DFT results

* orthorhombic AgBa2Sr(100) surface (space group Pnma), 4.2 Å thick film: r2SCAN mean nearest-neighbour distance 3.419 Å, slab thickness between the outermost nuclei 3.936 Å, smallest interatomic separation 3.365 Å